formula	space group	theory	theoretical electronic band gap [eV]
HfZrVRe$_{3}$	#186	PBEsol	0.00
InGaScAlO6	Cm	r²SCANh	4.04